| Crystal | Symmetry | System | Functional | Remark | Valence band maximum below the vacuum level [eV] |
|---|---|---|---|---|---|
| ordered InP0.5Sb0.5(1 0 0) surface | #5 | film thickness 17.5 Å | DFT-LDA | - | 4.87 |
| HfTeH2(11-20) surface | #160 | film thickness 7.1 Å | DFT (r2SCAN) | - | 5.11 |
| AgCuF6 | R-3 | (11-20) surface, 7.9 Å film | hybrid DFT (HSE06) | - | 10.22 |
| Sc2PtSn(0 1 0) surface | #11 | film thickness 4.4 Å | DFT (PBEsol) | - | 3.51 |
| MoSSe | Pnnm | sheet, 2 layers | DFT-LDA | - | 5.54 |
| Fr2HgF2Cl2 | I4/mmm | (100) surface, 9.9 Å film | DFT (r2SCAN) | - | 5.68 |
| Ba2FeBiO6(1 1 0) surface | #225 | film thickness 8.7 Å | r2SCAN+rVV10 | not the ground state | 5.12 |
| TlHgCl3(1 0 0) surface | #62 | film thickness 9.1 Å | HISS | - | 7.69 |
| SrCrMn2F8(1 0 0) surface | #65 | film thickness 10.5 Å | r2SCAN+rVV10 | not the ground state | 3.74 |
| CaMg2P2O8(10-11) surface | #147 | film thickness 3.8 Å | hybrid DFT (HSE06) | - | 8.32 |
| ordered GaP0.75Sb0.25(0 1 0) surface | #8 | film thickness 7.9 Å | HISS+SOC | - | 5.77 |
| HgInPSe(11-20) surface | #160 | film thickness 6.3 Å | HISS | - | 6.05 |
| UB2O6 | - | Zn substituting for B in a sheet, 1 in 6 | hybrid DFT (HSE06) | doubtful | 8.86 |
| FrCdI3(0 0 1) surface | #12 | film thickness 18.2 Å | r2SCAN+D3(BJ)-ATM | - | 6.02 |
| strontium cobalt tungstate(1 0 0) surface | #87 | film thickness 8.3 Å | hybrid DFT (HSE06) | not the ground state; doubtful: this k-mesh is coarse for a metal | 5.44 |
| La3NPBi | P21/m | (010) surface, 4.3 Å film | optPBE-vdW | - | 3.31 |
| silver ferrite(0 0 1) surface | #15 | film thickness 7.4 Å | hybrid DFT (HSE06) | - | 5.68 |
| HfZr2S3Te3 | #1 | ultrathin sheet, 3-layer stack | HSE06+D3(BJ) | - | 5.18 |
| AlSiO3(10-10) surface | #162 | film thickness 16.4 Å | r2SCAN+D4 | - | 6.11 |
| CsO3Br(11-20) surface | #160 | film thickness 12.9 Å | HISS+SOC | - | 7.95 |
| YClBr2 | #12 | ultrathin sheet, 1 ML | rVV10 | - | 7.62 |
| PdAgF4(0 0 1) surface | #14 | film thickness 11.2 Å | r2SCAN+SOC | - | 6.94 |
| BaMg2O3(1 0 0) surface | #71 | film thickness 7.1 Å | r2SCAN+D3(BJ) | - | 4.68 |
| ordered WS1.5Te0.5 | - | ultrathin sheet | rMGGAC | doubtful | 6.03 |